At the r2SCAN meta-GGA level, the (311) surface of Sc2Ir6B (space group Fm-3m) shows an electron work function of 4.47 eV.
According to r2SCAN meta-GGA, rhombohedral Al6 C3 N2 (space group R-3m, No. 166) (temperature: 300) has a phonon thermal conductivity κph in the direction where it is highest, from the Boltzmann equation with r2SCAN at 300 K of 25.46 W/(m·K), an average lattice thermal conductivity κL at 300 K without isotope scattering (Boltzmann transport equation, r2SCAN) of 24.41 W/(m·K), a τ_4ph⁻¹/τ_tot⁻¹ for heat-carrying modes (r2SCAN-BTE, T = 300 K) of 6.6 %, a cutoff MFP giving half of the total lattice thermal conductivity at 300 K by the BTE with the r2SCAN meta-GGA of 37.5 nm, a lattice thermal conductivity κa at 300 K from r2SCAN BTE calculations of 25.46 W/(m·K) and a b-axis κl at T = 300 K obtained by solving the BTE with the r²SCAN functional of 25.46 W/(m·K).